DFT results

Within optB88-vdW//rev-vdW-DF2, Ni(CH2CHCH2)2(ads) on Ni2Al3(10-11) with Al termination (remark: the same calculation in rev-vdW-DF2 missed its lab check on binding energies; some starts fell apart, so it may be short-lived) is found to have a harmonic Gibbs free energy of adsorption at 10 Pa and 200 °C of -2.21 eV, a harmonic Gibbs free energy of adsorption at 10 Pa and 300 °C of -1.95 eV and a harmonic Gibbs free energy of adsorption at 10 Pa and 400 °C of -1.69 eV.
Within r2SCAN+rVV10, a Cl atom (bonded to Mo) of intact adsorbed MoOCl4 on clean (0001) surface of cobalt (surface coverage 1.19 nm⁻²) (remark: at best metastable, as a reacted form is lower) is found to have a r(Cl-Mo) of 2.31 Å and a height relative to the topmost heavy atom of the surface before adsorption of 4.4 Å.